Calculated properties

According to DFT-r2SCAN, MgIn2 [Immm, No. 71] has an absorption of a small sphere in water (400 to 700 nm) of 3.8 μm²/μm³ and an absorption of a small sphere in water (700 to 1350 nm) of 1.6 μm²/μm³.
At the r2SCAN+rVV10 level, CsRbHgBr4 [P21/m] shows an electron effective mass of 0.53 electron masses.